Calculated properties

1. hexagonal C₂HfTa₃ (No. 194), neutral vacancy on the tantalum sublattice (6-fold site), 48-atom cell: DFT (r2SCAN) D(E) averaged from about 0.4 eV below to about 0.4 eV above EF 0.585 states/eV per atom
2. cubic Al₂CNb₃ (No. 213), (001) surface plane, 8.8 Å film: DFT (LDA) workfunction 4.19 eV